Calculated properties

Q: What does HSE give for C10H10F2O4S2 (P-1)?
A: The computed E_g^dir is 4.98 eV and the computed E_g^SOC is 4.98 eV.

Task: estimate the r2SCAN+rVV10 result for Br3GeTl (Pnma).
Answer: thallium 6s occupation number per atom 2.0, Tl 6s-band center vs. VBM (occupied states) -3.92 eV, thallium 6p occupation number per atom 0.8, germanium 4s occupation number per atom 2.0, Ge 4s-band center vs. VBM (occupied states) -6.10 eV and germanium 4p occupation number per atom 1.6

Task: estimate the r2SCAN+SOC result for SrNbH5 (Pnnm).
Answer: hole-band spin splitting 0.00 meV, valence-band spin-splitting coefficient α 0.00 eV Å, conduction-band spin splitting 0.00 meV and conduction-band spin-splitting constant α 0.00 eV Å

Task: estimate the r²SCAN result for BaIn12Pd6 (R-3m).
Answer: zz component of the Ba electric-field-gradient tensor in its principal axis system -1.47 ×10²¹ V/m², η_Q(Ba) 0.00, abs(C_Q) for Ba 8.41 MHz, highest NQR transition frequency for Ba 4.20 MHz, zz component of the Pd electric-field-gradient tensor in its principal axis system -0.76 ×10²¹ V/m² and η_Q(Pd) 0.48

Task: estimate the r2SCAN+U+rVV10 result for Fe2I8NaTl (C2/m).
Answer: minimum Fe–I interatomic distance 2.54 Å, minimum Na–I interatomic distance 3.12 Å and minimum Tl–I interatomic distance 3.45 Å

Task: estimate the r²SCAN result for Ca3Rh2Zn4 (C2/m) (remark: metallic, and in good metals electrons carry most of the heat).
Answer: bulk-to-shear modulus ratio 2.19, longitudinal sound velocity v_L 4.12 km s⁻¹, v_t 2.19 km s⁻¹, average speed of sound 2.45 km s⁻¹, θ_Debye 267 K and minimum lattice thermal conductivity 0.64 W/(m K)

Q: What does r²SCAN give for Ti3Ir5 (Cmmm)?
A: The single-crystal elastic constant C44 is 189 GPa, the single-crystal elastic constant C55 is 143 GPa and the single-crystal elastic constant C66 is 168 GPa.

Q: What does r²SCAN give for BaF6IrNa (P312)?
A: The V/N is 16.9 Å^3/atom.

Q: What does r2SCAN+rVV10 give for ClI8Pa2 (C2/m)?
A: The average volume of protactinium atoms by Bader partitioning is 21.2 Å^3, the average volume of iodine atoms by Bader partitioning is 52.7 Å^3 and the average volume of chlorine atoms by Bader partitioning is 31.9 Å^3.

Task: estimate the r²SCAN result for B4CrV (P6/mmm).
Answer: vanadium 3d occupation number per atom 3.9, normalized first moment of the occupied V 3d projected density of states about E_F -3.20 eV, chromium 3d occupation number per atom 5.0, normalized first moment of the occupied Cr 3d projected density of states about E_F -2.54 eV, boron 2p occupation number per atom 2.6 and normalized first moment of the occupied B 2p projected density of states about E_F -5.90 eV

Task: estimate the r2SCAN+rVV10 result for CuSe3SnY (P21/m).
Answer: band gap pressure coefficient -26.1 meV/GPa, computed ∂E_g/∂(ln V) 1.46 eV, computed derivative of the smallest direct gap with respect to ln V 0.58 eV and B 56.0 GPa

Task: estimate the HSE result for K3Bi5(PO4)6 (C2/c).
Answer: computed band gap E_g 5.62 eV